Calculated properties

CuSc$_{2}$Se$_{4}$ (I4$_{1}$/amd), Br$_\text{Se}$, 1 out of 16 by PET-MAD-S 1.6 (machine-learned potential) → substitution energy E$_{sub}$ -1.30 eV
CaCs$_{2}$F$_{4}$ (I4/mmm), Rb$_\text{Cs}$, 1 out of 10 by DFT (PBEsol) → substitution energy E$_{sub}$ 0.12 eV